Computed values

SevenNet-l3i5 (machine-learned potential) gives Y2AuO4 (space group I4/mmm) a ΔEf of -2.36 eV atom⁻¹.
r²SCAN gives PbSSeZn (space group P3m1, no. 156) a ΔEf of -0.60 eV atom⁻¹.
LAK predicts that SnTe4Zn3 (space group P4/mmm, no. 123) (remark: doubtful: it includes the strain energy of another functional's geometry) has a ΔEf of -0.12 eV atom⁻¹.
SevenNet-l3i5 (machine-learned potential) gives N5Nb3Ta2 (space group P-6m2, no. 187) a ΔEf of -1.14 eV atom⁻¹.
PBE predicts that orthorhombic LaO4Ta has a ΔEf of -3.26 eV atom⁻¹.
PET-OMAD-S (machine-learned potential) predicts that GeMoSi5W2 (space group Cm, no. 8) has a ΔEf of -0.42 eV atom⁻¹.
r²SCAN gives MgPbSe2 (space group R3m) (remark: doubtful: it includes the strain energy of another functional's geometry) a ΔEf of -0.91 eV atom⁻¹.
PBEsol gives RuCoPtSi6 (space group I4mm) (remark: doubtful: it includes the strain energy of another functional's geometry) a ΔEf of -0.47 eV atom⁻¹.